Cd<sub>2</sub>Hg<sub>3</sub>S<sub>4</sub>Se [Imm2] was studied in r²SCAN, where its ΔE<sub>f</sub> equals -0.4 eV/atom.
V6C3O [R3] was studied in HSE (remark: doubtful: it includes the strain energy of another functional's geometry), where its ΔE<sub>f</sub> equals -0.9 eV/atom.
Within PET-OMAD-S (machine-learned potential), Cd<sub>3</sub>HgSSe<sub>3</sub> [Pm] is found to have a ΔE<sub>f</sub> of -0.5 eV/atom.
CuPbF<sub>6</sub> [P3] was studied in SevenNet-0 (machine-learned potential) (remark: doubtful: it relaxed to a cell whose proportions differ from the given one's by over 8%), where its ΔE<sub>f</sub> equals -1.7 eV/atom.
Within HSE, LuMn6Se8 [Fm-3m] (remark: not the ground state) is found to have a ΔE<sub>f</sub> of -0.8 eV/atom.
Within r²SCAN, Hf<sub>2</sub>TiW<sub>3</sub>C<sub>2</sub> [P3m1] is found to have a ΔE<sub>f</sub> of -0.1 eV/atom.
Within GGA-PBEsol, AlTaNb<sub>2</sub>W<sub>4</sub> [C2/m] is found to have a ΔE<sub>f</sub> of 0.0 eV/atom.
Within OFR2, RbTaF<sub>6</sub> [R-3m] (remark: doubtful: it includes the strain energy of another functional's geometry) is found to have a ΔE<sub>f</sub> of -3.2 eV/atom.
Within rev-vdW-DF2, Re4S2Se5Te [P3m1] is found to have a ΔE<sub>f</sub> of -0.1 eV/atom.
RuNiAl<sub>2</sub> [P4/mmm] was studied in SCAN (remark: doubtful: it includes the strain energy of another functional's geometry), where its ΔE<sub>f</sub> equals -0.9 eV/atom.
Ag<sub>4</sub>InSn<sub>2</sub>Sb [I4/mmm] was studied in rVV10, where its ΔE<sub>f</sub> equals 0.1 eV/atom.
Within r2SCAN+SOC, Hf2VGe2 [P4/mbm] is found to have a ΔE<sub>f</sub> of -0.6 eV/atom.